First-principles data

compound  space group  case  method  remark  result
PdTa₂S₆  #12  Si(S) (site 3 of 3), sublattice concentration 1/18  HSEsol  -  N(E) within ~0.4 eV of E_F 0.179 states/eV per atom
VTiO₄(110)  #20  9.2 Å slab  WC  doubtful: it includes the strain energy of another functional's geometry  surface energy σ 0.85 J m⁻²